With GGA-PBE, we obtain for Ca₅Hg₃ (No. 140) a density of 5.31 g/cm^3, a decomposition energy (negative if stable) of 10 meV atom⁻¹, a cohesive energy Ec of 1.70 eV per atom and an electronic density of states at the Fermi level N(EF) of 0.90 per eV per atom.